{"formula": "reaction [Ir(OH)5(H2O)]⁻(aq) ⇌ [Ir(OH)6]²⁻(aq) + H⁺(aq)", "xc": "ωB97M-V/SMD//B3LYP-D4 with no outer waters and a literature proton hydration energy", "remark": "this method missed its lab check; the method's mean absolute error on like measurements is 4.1 log units", "pKa at 25 °C": 10.0, "standard Gibbs energy of reaction at 25 °C [kJ/mol]": 56.9}
{"formula": "amorphous SiO2 with 4.1 OH/nm²", "case": "reaction O-H* + Ru(EtCp)2 → O-Ru(EtCp)* + EtCpH (Ru(EtCp)2 = bis(ethylcyclopentadienyl)ruthenium) at a full inhibitor layer of butyltrihydroxysilane (bound by Si(nBu)(OH)3 + H* → SiC4H11O2* + H2O; 2.8 per nm²), less one molecule per cell,, slab cell with a surface area of 1.45 nm²", "xc": "optB88-vdW//r2SCAN+rVV10", "remark": "not checked against measurements; one patch of a glass that a learned potential made; the slab has a lower form", "reaction energy (from the separated reactants to the adsorbed products) [eV]": -0.22}
{"formula": "amorphous Si3N4 with 4.3 NH2 and 4.3 NH per nm²", "case": "reaction NH2* + phenol → OPh* + NH3, 1.16 nm² cell", "xc": "ωB97M-V//r2SCAN+rVV10", "remark": "r2SCAN+rVV10 missed its lab check on barriers; its edge-sharing tetrahedra may be unusually reactive; one patch of a glass that a learned potential made; the slab has a lower form", "activation barrier (from the adsorbed state) [eV]": 1.29, "transition-state energy (relative to the separated reactants) [eV]": 0.19}
{"formula": "gas-phase dissociation GeCl2(NMe2) → GeCl(NMe2) + Cl", "xc": "r2SCAN-D4//ωB97X-D3(BJ)", "remark": "not checked against measurements", "bond dissociation energy at 0 K [eV]": 2.20}
{"formula": "TaH2Cp2 adsorbed on Si-terminated TaSi2(10-12)", "xc": "r2SCAN+rVV10//rev-vdW-DF2", "remark": "the same calculation in rev-vdW-DF2 missed its lab check", "formation energy (against Ta(s), CH4(g) and H2(g)) [eV]": 9.99}
{"formula": "one Cd atom on free-standing pristine monolayer InSe", "xc": "RPBE on r2SCAN+rVV10 geometries", "remark": "not checked against measurements", "barrier to pass through the sheet from where it lands [eV]": 1.82}
{"formula": "gaseous IrI", "case": "name: iridium monoiodide", "xc": "PBE0-D3(BJ)//ωB97X-D3(BJ)", "remark": "the singlet is spin-contaminated, so the true gap is probably about twice this", "electronic energy of the singlet relative to the triplet [eV]": 0.33}
{"formula": "the gas-phase dissociative electron attachment e⁻ + GaMe(NH2) → Ga(NH2) + CH3⁻", "xc": "r2SCAN-D4//ωB97X-D3(BJ)", "remark": "not checked against measurements", "thermochemical threshold energy at 0 K [eV]": 1.24}
{"formula": "amorphous InGaZnO4 of low density (5.53 g/cm³)", "case": "O atom (neighbours Ga at 1.80 Å (which has 3 O), Zn at 2.20 Å (5 O), In at 2.22 Å (5 O), In at 2.40 Å (6 O); 2.51 Å from the defect) at an O vacancy (charge +2; the missing O was bonded to 2 In, 1 Ga and 1 Zn; nearest metals Ga at 2.2 Å, In at 2.3 Å, In at 2.6 Å, Zn at 3.7 Å and Zn at 3.7 Å)", "xc": "r2SCAN", "remark": "not checked against measurements; a learned potential made the glass; includes a lasting rearrangement of the glass; without the cell's charged background, about 0.2 eV higher per unit of positive charge; with the core hole its sign may differ", "initial-state O 1s binding-energy shift (relative to its element's mean in the defect-free film) [eV]": 0.85, "initial-state O 1s binding-energy shift (relative to the same atom without the defect) [eV]": 0.86}
{"formula": "hydroxylated monoclinic ZrO2(-111), with 4.5 bridging OH per nm²", "case": "reaction MoO2Br2 → MoO2Br* + Br*, 1.33 nm² cell, gas at 10 Pa", "xc": "transition-state theory on optB88-vdW//r2SCAN+rVV10", "remark": "r2SCAN+rVV10 missed its lab check on sticking probabilities; an approximate top, which may be no true saddle; an unconfirmed saddle; includes a rearrangement of the surface; the adsorbed molecule has a nearly broken bond; the product can fall back, so it assumes a further step that takes 1 s; with estimated vibrations", "log10 of the net rate per site in s⁻¹, ignoring competing reactions (150 °C)": -0.7, "log10 of the net rate per site in s⁻¹, ignoring competing reactions (250 °C)": -0.7, "log10 of the net rate per site in s⁻¹, ignoring competing reactions (350 °C)": -0.6, "log10 of the net rate per site in s⁻¹, ignoring competing reactions (450 °C)": -0.6}
{"formula": "bare W(110)", "case": "reaction [C2H6N]* + Hf(NEtMe)4 → NEtMe* + [C2H6N]Hf(NEtMe)3 (Hf(NEtMe)4 = tetrakis(ethylmethylamido)hafnium) at a full inhibitor layer of bis(dimethylamino)dimethylsilane (bound by SiMe2(NMe2)2 → SiC4H12N* + C2H6N*; 1.3 per nm²), 1.48 nm² cell", "xc": "r2SCAN+rVV10", "remark": "not checked against measurements; from a constrained structure, not a true saddle", "transition-state energy (relative to the separated reactants) [eV]": 2.30, "activation barrier (from the adsorbed state) [eV]": 3.15}
{"formula": "aqueous etch step in which HF cleaves the Si-O bond of SiF2-O in the ring cluster SiF2O(SiH2O) used to model strained SiO2", "case": "3 additional H2O treated explicitly, etchant at 1 mol dm⁻³, associative route as a second alternative to the lowest found", "xc": "ωB97M-V/SMD//B3LYP-D4", "remark": "this method missed its lab check; rough, as a constrained structure stands in for a saddle", "Gibbs energy barrier at 25 °C (largest rise from the reactants or any minimum reached first) [kJ/mol]": 34.5}